Calculated properties

With r2SCAN meta-GGA, we obtain for MgHfPtPd (space group F-43m) an atomic volume of 16.9 Å3/atom. Calculations on Sn5SiC2 (space group R3m) with HSE06 hybrid DFT yield an atomic volume of 22.0 Å3/atom.